DFT results

We ran r2SCAN on a neutral gallium-on-indium antisite defect in a sheet of InGa₃Se₃S (32-atom cell, from the pure elements) and found that its formation energy is -0.26 eV. When a neutral Tl vacancy in NaTlCdTe2 (C2/m) (30-atom cell, from the pure elements) is calculated with rev-vdW-DF2 (remark: doubtful: it includes the strain energy of another functional's geometry), the formation energy is 1.29 eV. When a neutral vacant magnesium site (next to 7 Ag and 7 Mg) in Mg₄Ag₃ (R3̄) (28-atom cell, Ag-rich) is calculated with HSE06 (remark: doubtful: it includes the strain energy of another functional's geometry), the formation energy is -0.13 eV. We ran r²SCAN+D3(BJ) on a neutral Te-on-Se antisite (site 3 of 3) in Hf5S5Se3Te2 (Cm) (30-atom cell, from the pure elements) and found that its formation energy is 0.91 eV. We ran HSE06 on a neutral vacant barium site in BaMgPdZn (R3m) (32-atom cell, from the pure elements) (remark: doubtful: it includes the strain energy of another functional's geometry) and found that its formation energy is 2.25 eV. When a neutral Cl vacancy in RbMgBiCl6 (P312) (27-atom cell, from the pure elements) is calculated with PET-OMat-S (machine-learned potential), the formation energy is 2.94 eV. We ran SevenNet-l3i5 (machine-learned potential) on a neutral mercury-on-zinc antisite defect (next to 2 S and 2 Se) in HgZn₃SSe₃ (P1) (32-atom cell, from the pure elements) and found that its formation energy is 1.24 eV. When a neutral vacant zinc site in Mg₃ZnO₄ (Imm2) (32-atom cell, from the pure elements) is calculated with r2SCAN, the formation energy is 5.83 eV. We ran rVV10 on a neutral vacant tellurium site (site 2 of 2) in titanium ditelluride (TiTe₂) (P6₃mc) (24-atom cell, Te-rich) and found that its formation energy is 2.45 eV. We ran r²SCAN+SOC on a neutral vacant magnesium site in Mg₂Ga₅ (I4/mmm) (28-atom cell, Mg-rich) (remark: doubtful: it includes the strain energy of another functional's geometry) and found that its formation energy is 0.99 eV. We ran HSE06 on a neutral N vacancy in TaMo2N3 (P-31m) (36-atom cell, from the pure elements) (remark: doubtful: it includes the strain energy of another functional's geometry) and found that its formation energy is 2.13 eV. When a neutral titanium-on-copper antisite defect in TiRhPdCu (Pmmm) (32-atom cell, from the pure elements) is calculated with SOGGA11 (remark: doubtful: it includes the strain energy of another functional's geometry), the formation energy is 0.41 eV.